Simulation summary

orthorhombic Mg2MnWN4 in Pmn21 by DFT-r2SCAN -> mass per unit volume 5.54 g cm⁻³, energy relative to competing phases 50 meV/atom, cohesive energy per atom 5.14 eV/atom